Simulation summary

formula; space group; functional; remark; heat of formation [eV atom⁻¹]
orthorhombic Cr2GeO4F2; Pnma, orthorhombic; PBEsol; not the ground state; -2.09